Simulation summary

a regular Si-O bond near the interface of amorphous SiO2 on amorphous InGaZnO4 (model 2), 2.1 Å into the amorphous SiO2 from interface 1, total charge 0, reaction: Si-O + H2 → Si-H + H-O by RPBE + transition-state theory with a kT/h prefactor (remark: one path at one site in one model; may include a change elsewhere in the stack; not checked against measurements) => log10 of the ZPE-corrected reverse rate constant in s⁻¹ at 125 °C 1.9, log10 of the ZPE-corrected reverse rate constant in s⁻¹ at 400 °C 6.6
clean Cu(111), reaction [C6H6N]* + TaCl5 → Cl* + [C6H6N]TaCl4 at a full inhibitor layer of aniline (bound by aniline → C6H6N* + ½ H2; 5.4 per nm²), surface cell area 1.48 nm², p = 10 Pa by transition-state theory on optB88-vdW//r2SCAN+rVV10 (remark: not checked against measurements; a lower path may exist; an inhibitor lifts off the surface, over an unknown barrier; from a constrained structure, not a true saddle; the final products' energy is unknown; the top may be a constrained point on the way into the layer; with estimated vibrations) => log10 of net reaction events per site per second at 250 °C, disregarding competing reactions -57.8, log10 of net reaction events per site per second at 400 °C, disregarding competing reactions -45.0, log10 of net reaction events per site per second at 550 °C, disregarding competing reactions -36.8
a proton bound to O at the 180° domain wall on (110) in polar orthorhombic (Pca21) HfO2, with the tetragonal pattern reversed and the polar layers in register, charge +1, defect at (0.25, 0.75, 0.25) of the non-polar parent's cell, 3-fold O site, one defect per 73 Å² of wall, wall moving with oxygen crossing the cation plane by r2SCAN on r2SCAN+rVV10 geometries (remark: not checked against measurements; depends on the cell's width; a lower path may be missing; uncorrected for its images' field, which can attract the wall) => barrier to the wall stepping through the defect in the more favourable direction 0.226 eV, energy barrier for the DW to step through the point defect, hard direction of motion 0.334 eV, E_a for domain-wall motion past the defect (overall, easy direction) 0.438 eV, overall barrier to wall passage through the defect, higher-barrier direction 0.439 eV
Si (Fd-3m), under a constant hydrostatic tension of 2 GPa, in tension along [100], other stresses relaxed, stress and strain counted from the hydrostatic state by r2SCAN meta-GGA => lowest phonon frequency at 25% tensile strain (small-supercell wavevectors, translational modes excluded, negative if imaginary) 3.53 THz
MeSH adsorbed on bare Cu2O(111), molecularly adsorbed at 0.81 per nm² by r2SCAN+rVV10 => shortest S_ads–Cu_surf bond distance 2.16 Å, largest S-H bond length change, adsorbed minus free molecule 0.013 Å, largest S-C bond length change, adsorbed minus free molecule 0.008 Å, largest C-H bond length change, adsorbed minus free molecule 0.001 Å
cristobalite-like GeSe₂ (#122), La_Ge by r2SCAN+rVV10 with HSE06 band edges (remark: this method missed its lab check) => highest stable charge state 1 e, minimum stable charge state -1 e
A-type La₂O₃, Taᵢ by r2SCAN meta-GGA => net atomic charge of Ta from Bader analysis, defect charge state +5 2.96 e, net atomic charge of Ta from Bader analysis, defect charge state +3 2.25 e, net atomic charge of Ta from Bader analysis, defect charge state +1 1.75 e
gas-phase dissociation HfH(vinyl)3⁺ (rearranged) → HfH(vinyl)2⁺ + C2H3 by ωB97M-V//ωB97X-D3(BJ) (remark: not checked against measurements) => ΔE of dissociation at 0 K 3.38 eV